{"compound": "zinc-blende HgSe", "space_group": "F-43m", "system": "+2.4% biaxial strain in the (111) plane, other dimensions held", "method": "r2SCAN", "lowest optical phonon frequency at Γ (imaginary shown as negative) [cm-1]": 99.41}
{"compound": "BaSrHf2O6", "space_group": "Amm2, no. 38", "method": "SevenNet-l3i5+D3(BJ) (machine-learned potential)", "remark": "doubtful", "elastic stiffness constant C44 [GPa]": 83.21, "νH": 0.249, "longitudinal sound speed in the polycrystalline material [km/s]": 6.159, "transverse acoustic velocity vT in polycrystalline form [km/s]": 3.561, "Debye temperature from elastic constants [K]": 484.9}